{"formula": "rhombohedral Ce₃Li₃MnSe₈", "sg": "R-3m, no. 166", "xc": "r2SCAN", "zz component of the Li electric-field-gradient tensor in its principal axis system [×10²¹ V/m²]": 0.03, "zz component of the Mn electric-field-gradient tensor in its principal axis system [×10²¹ V/m²]": -0.45, "ηQ(Mn)": 0.00, "Mn NQCC (absolute value) [MHz]": 3.61, "highest zero-field quadrupole resonance frequency of the Mn nuclei [MHz]": 1.08}
{"formula": "monoclinic C₁₂H₁₀Cl₂N₂S₂", "sg": "Cc, no. 9", "xc": "r²SCAN+rVV10", "sulfur 3p occupation number per atom": 3.9, "centre of gravity of the occupied S 3p states with respect to the top of the valence band [eV]": -3.05, "chlorine 3p occupation number per atom": 5.1, "centre of gravity of the occupied Cl 3p states with respect to the top of the valence band [eV]": -3.81}
{"formula": "monoclinic Bi₃In₂Sr₂", "sg": "C2/m, no. 12", "xc": "r²SCAN+rVV10", "ΔEf [eV per atom]": -0.60}
{"formula": "rhombohedral Br₈LiNa₃Tl₄", "sg": "R-3m, no. 166", "xc": "r²SCAN+rVV10", "average Bader volume of Na [Å^3]": 9.6, "average Bader volume of Li [Å^3]": 4.4, "average Bader volume of Tl [Å^3]": 31.7, "average Bader volume of Br [Å^3]": 39.4}
{"formula": "monoclinic AlNaSSe", "sg": "Cc, no. 9", "xc": "r2SCAN", "nearest-neighbour bond length d(Al–S) [Å]": 2.25, "nearest-neighbour bond length d(Al–Se) [Å]": 2.39, "nearest-neighbour bond length d(Na–S) [Å]": 2.78}
{"formula": "tetragonal InNi₂Zr₂", "sg": "P4₂/mnm, no. 136", "xc": "r2SCAN", "unscreened Drude plasma energy [eV]": 3.16, "minimum Drude plasma frequency over polarization directions [eV]": 2.34, "energy of the lowest-lying plasmon [eV]": 15.33, "absorptance averaged over the solar spectrum in the opaque limit [%]": 43, "light transmittance τv of a 10 nm layer [%]": 20, "hyperbolic bandwidth [eV]": 0.00}
{"formula": "Cr3(PO4)2", "sg": "P21/c", "xc": "r²SCAN+U", "n-type DOS effective mass [m_0]": 15, "Nc at 300 K [cm⁻³]": 1.4e+21, "spacing of the two lowest conduction bands in the spin channel of the CBM [eV]": 0.00, "hole effective mass [m_0]": 20, "m*_DOS,h [m_0]": 13, "effective DOS Nv (T = 300 K) [cm⁻³]": 1.2e+21}
{"formula": "monoclinic GeSbTe₂Y₄", "sg": "P2/m, no. 10", "xc": "r²SCAN+rVV10", "EF-referenced center of mass of the occupied Te 5p partial DOS [eV]": -4.07}
{"formula": "W2(HPO4)3(PO4)", "sg": "P1", "xc": "r²SCAN+U shifted to the HSE06 gap", "computed absorption onset energy minus bandgap [eV]": 0.17, "absorption threshold for vertical transitions at α = 10 μm⁻¹ [eV]": 3.94, "direct absorption coefficient at 589 nm [per μm]": 1.8, "limiting efficiency of a 0.5-micrometre-thick solar cell based on the direct absorption spectrum [%]": 20.4}
{"formula": "tetragonal BaCaRu₂Si₂", "sg": "P4mm, no. 99", "xc": "r2SCAN", "reflectivity for light of wavelength 450 nm [%]": 38, "reflectivity for light of wavelength 550 nm [%]": 39, "reflectivity for light of wavelength 633 nm [%]": 37, "reflectivity for light of wavelength 650 nm [%]": 36}
{"formula": "Ba3Pt4Zn7", "sg": "C2/m", "xc": "r2SCAN", "mean Bader charge on barium atoms [e]": 1.26, "mean Bader charge on platinum atoms [e]": -1.26, "mean Bader charge on zinc atoms [e]": 0.18}
{"formula": "HgGa2Cl8", "sg": "C2/m", "xc": "r²SCAN+rVV10", "energy above the convex hull [meV/atom]": 9, "atomisation energy per atom [eV per atom]": 2.80, "calculated density [g cm⁻³]": 3.50, "DFT+SOC formation energy [eV per atom]": -1.224}